[r²SCAN] GaAs (F-43m) with a substitutional beryllium concentration of 1.4×10²¹ cm⁻³ (6.25% of the gallium sublattice), periodic array of neutral dopants, at the undoped r2SCAN lattice: average linear lattice expansion if the cell were free to relax = -0.581 %, (Δa/a)/N_dopant = -4.23 Å^3
[LC-ωPBE-D3(BJ)/SMD//B3LYP-D4] the aqueous oxidation of the Si-Ge bond of SiH2(OH)-Ge(GeH3)3 (a cluster model of SiGe) by H2O2, 3 further explicit waters, etchant at 1 mol/L, multistep oxidation (remark: this method missed its lab check; in ωB97M-V/SMD it lies below a neighboring minimum, so is no barrier from that side): Gibbs activation energy ΔG‡ of TS1 measured from the separate reactants (2 H transfers with formation of the Si-O bond, 25 °C) = 75.4 kJ mol⁻¹, relative Gibbs energy of TS2 (2 H transfers, 25 °C, separated reactants = 0) = 73.1 kJ mol⁻¹
[r²SCAN+rVV10] wurtzite AlN with Zn on 4.17% of the cation sites and O on 4.17% of the anion sites, stress-free, one quasi-random Al46Zn2N46O2 cell: mean Z* of O normal to the c axis = -2.31 e, mean c-axis Born effective charge of O = -2.46 e
[PBE0-D3(BJ)//ωB97X-D3(BJ)] gaseous Mo(CO)(N2), name: carbonyl(dinitrogen)molybdenum (remark: a ground state's spin is unsure): E(triplet) − E(quintet) = 0.21 eV